DFT results

tetragonal ScPtAg2 (No. 139)
functional: r²SCAN
per-atom electron population of the occupied Sc(3d) states: 1.9
occupied Sc 3d band centre relative to EF: -2.87 eV
per-atom electron population of the occupied Pt(5d) states: 9.1
occupied Pt 5d band centre relative to EF: -3.37 eV
per-atom electron population of the occupied Ag(4d) states: 9.8
occupied Ag 4d band centre relative to EF: -5.27 eV